PET-OMAD-S+D3(BJ) (machine-learned potential) predicts that rhombohedral CsIBr2 (space group R-3m, rhombohedral) has an elastic constant C44 of 5.71 GPa, a VRH Poisson's ratio of 0.286, a longitudinal wave speed cL in a polycrystal of 2.231 km s⁻¹, a transverse acoustic velocity vT in polycrystalline form of 1.221 km s⁻¹ and a Debye temperature from elastic constants of 123.8 K.
optB88-vdW predicts that tetragonal TaRhAuMn (space group I-4m2, tetragonal) (at the lattice parameters of TaRhNiMn) has a magnetic moment of 0.00 Bohr magnetons per atom.
r2SCAN-L predicts that tetragonal YAuCu (space group I4mm, tetragonal) has a cell volume per atom of 19.6 Å3/atom.
MS-PBEl predicts that LuCuIn3 (space group I4mm) has an electronic DOS in a window of about ±0.2 eV centered on the Fermi energy of 0.239 states/eV per atom.
HSE06+D3 predicts that Ca2AsPS6 (space group R3) (-0.5% biaxial strain in the (0001) plane) has a lowest optical phonon frequency at Γ (imaginary shown as negative) of 39.06 cm⁻¹.
DFT-LDA gives monoclinic CaCdZnS3 (space group Cm, monoclinic) a calculated Eg^dir of 1.870 eV.
HSE06 hybrid DFT gives monoclinic Cu2HgGeSSe3 (space group Cm, monoclinic) an E_f of -0.37 eV atom⁻¹.
r2SCAN meta-GGA predicts that tetragonal MnZn2CoSe4 (space group P-42m, tetragonal) (+1.5% strain along the [001] axis, no transverse cell relaxation) (remark: without LO-TO splitting) has a highest-frequency Γ mode without LO–TO splitting of 253 cm⁻¹.
r2SCAN meta-GGA predicts that CeAu2Cd (space group Fm-3m) (remark: doubtful) has an average Fermi velocity of 4.454 10⁵ m/s.
HSE06 hybrid DFT predicts that trigonal YScAlN3 (space group P3m1, trigonal) has a calculated VBM–CBM gap of 1.34 eV.
DFT (PBEsol) predicts that rhombohedral Al5AsSb4 (space group R3m, rhombohedral) has a transverse acoustic velocity vT in polycrystalline form of 2.702 km s⁻¹ and a Debye temperature from elastic constants of 295.2 K.
r2SCAN meta-GGA predicts that cubic Rb2NaCaF6 (space group Fm-3m, cubic) (under 12 GPa) has a lattice constant a of 8.289 angstrom, a volumetric mass density of 4.059 g/cc, a mean NN distance of 2.222 angstrom, a minimum distance from Na to its nearest neighbors of 2.036 angstrom, a distance from sodium to the furthest atom in its first coordination sphere of 2.036 angstrom and a relative volume variation of -17.81 %.
r2SCAN+D4 predicts that Cd6S4SeTe (space group P3m1) has a cell volume per atom of 27.1 Å3/atom.
r2SCAN+rVV10+SOC predicts that rhombohedral NaYIn2Br6 (space group R3, rhombohedral) ([0001]–[11-20] shear strain: +3.6%) has a strain-induced change in total energy of 0.949 meV per atom and a stress in shear of 0.252 GPa.
rVV10 gives monoclinic HfPt2S3Se3 (space group Cm, monoclinic) a me* of 0.41 m_0.
r2SCAN meta-GGA predicts that tetragonal NbGe2 (space group I4/mmm, tetragonal) has an electronic DOS in a window of about ±0.2 eV centered on the Fermi energy of 0.293 states/eV per atom, an average Fermi velocity of 7.385 10⁵ m/s, a Drude plasma energy ħω_p averaged over directions of 5.431 eV, a Drude plasma frequency for light polarized in the basal plane of 5.816 eV, a Drude plasma frequency for light polarized along c of 4.565 eV and a bulk resistivity × MFP, directional mean of 13.96 10⁻¹⁶ Ω m².